DFT results

r²SCAN predicts that MgZnHfSnO6 in R3 (+2.4% uniaxial strain along [0001]) has an a of 5.216 Å, a unit-cell edge length c of 14.57 Å, a volumetric mass density of 7.006 g/cm³, a mean NN distance of 2.014 Å, a shortest Mg–X distance (X in the first shell) of 2.032 Å and a maximum first-shell Mg–neighbour separation r_max of 2.183 Å.